r2SCAN+U+rVV10 run on NiGa2Cl8 (C2/c) (remark: without LO-TO splitting) finished: ω_max(Γ) = 418 cm⁻¹
HSE06 run on MgHfO3 (magnesium hafnate) (R-3) finished: high-frequency dielectric constant = 3.56, refr. index = 1.89, birefringence = 0.119, normal-incidence reflectance below the band gap = 0.094, electronic polarizability = 6.30 Å³ per formula unit